DFT results

Task: estimate the DFT (LDA) result for the (11-20) KNaCl2 surface (R-3m, No. 166) (6.4 Å film).
Answer: electron affinity 2.08 eV

Task: estimate the PBE+D3 result for the (11-20) ZnHgSeTe surface (R3m, No. 160) (6.5 Å film).
Answer: electron affinity 4.25 eV

Task: estimate the DFT-PBEsol result for the (001) tetragonal rutile tin dioxide surface (4.8 Å film).
Answer: electron affinity 5.72 eV
When SnO2 (P42/mnm) is measured, the electron affinity is 4.8 eV.

Task: estimate the DFT-PBEsol result for the (11-20) Ga3P2As surface (P3m1, No. 156) (7.8 Å film).
Answer: electron affinity 4.17 eV

Task: estimate the PBE+D3(BJ) result for the (11-20) surface of TlGaPAs (R3m) (4.1 Å film).
Answer: electron affinity 3.94 eV

Q: What does optB88-vdW give for the (11-20) surface of SnGeSe2 (R3m) (6.2 Å film)?
A: The electron affinity is 4.33 eV.

Task: estimate the DFT-PBE result for neutral tellurium on the selenium site (TeSe) in a sheet of BiSbSeTe2 (35-atom cell) (remark: doubtful).
Answer: electron affinity 4.47 eV

Task: estimate the r2SCAN+rVV10 result for a two-dimensional (2D) nanosheet of BiSbSe3 (R3m, No. 160) (1 layer) (remark: doubtful).
Answer: electron affinity 4.95 eV

Q: What does DFT-HSE06 give for the (010) HfAgRbTe3 surface (P21/m, No. 11) (12.5 Å film)?
A: The electron affinity is 3.51 eV.

Task: estimate the DFT-r2SCAN result for the (11-20) Sn5SeTe4 surface (R-3m, No. 166) (4.4 Å film).
Answer: electron affinity 3.69 eV

Task: estimate the HSE06@PBE result for a neutral tellurium monovacancy (VTe) (site 1 of 5) in a sheet of Ge2Sb4Se3Te5 (28-atom cell) (remark: doubtful).
Answer: electron affinity 5.05 eV

Task: estimate the DFT-PBEsol result for the (11-20) wurtzite silver bromide surface (17.4 Å film).
Answer: electron affinity 4.76 eV
When AgBr (Fm-3m) is measured, the electron affinity is 3.5 eV (p-type).

Task: estimate the optB88-vdW result for the (010) AlGa2As3 surface (Imm2, No. 44) (12.2 Å film).
Answer: electron affinity 4.12 eV

Task: estimate the DFT-PBE result for a (11-20) film of CdSiAs2 (about 8 Å thick (on the ordered crystal's own axes), with P for the outermost As).
Answer: electron affinity 4.58 eV

Task: estimate the DFT-PBE result for the (10-11) surface of GaAlO3 (R-3) (8.1 Å film).
Answer: electron affinity 4.63 eV

Q: What does TPSS give for a sheet of Al2SeS?
A: The electron affinity is 3.99 eV.

Q: What does HSE06@PBE give for a (010) film of InAl2P3 (about 12 Å thick ({110} on the underlying cubic axes))?
A: The electron affinity is 4.18 eV.

Task: estimate the DFT-PBE result for the (110) rutile titanium dioxide surface (P42/mnm, No. 136) (12.9 Å film).
Answer: electron affinity 5.22 eV
As measured, TiO2 (rutile, P42/mnm) has an electron affinity of 3.9 eV (approximate).

Task: estimate the DFT-PBE result for the (001) surface of La2SO6 (C2/c) (12.1 Å film).
Answer: electron affinity 1.09 eV

Q: What does DFT-PBE give for the (010) surface of HfZrO4 (HZO) (P21/m, No. 11) (5.4 Å film)?
A: The electron affinity is 2.47 eV.

Task: estimate the DFT-PBE result for the (001) surface of NaLuO2 (I41/amd) (7.5 Å film).
Answer: electron affinity 1.49 eV

Task: estimate the DFT-PBE result for the (0001) α-quartz silica surface (5.5 Å film).
Answer: electron affinity 4.65 eV
When SiO2 (phase not stated) is measured, the electron affinity is 0.9 eV.

Q: What does DFT-HSE06 give for the (110) surface of chalcopyrite CuInSe2 (I-42d) (6.1 Å film)?
A: The electron affinity is 4.24 eV.
Experimentally, CuInSe2 (chalcopyrite, I-42d) has an electron affinity of 4.58 eV (300 K).

Q: What does HSE06@PBE give for a sheet of MoSSe (P-3m1) (3 layers) (remark: doubtful)?
A: The electron affinity is 4.20 eV.